## an O vacancy near the interface of HfO2 on Ge(001), 0.4 Å into the amorphous HfO2 from interface 1, the upper (001) face of Ge against HfO2
DFT-HSE06 results
remark: one site in one model; shallow levels aren't counted
thermodynamically stable charge state across the entire band gap of Ge: 0.00 e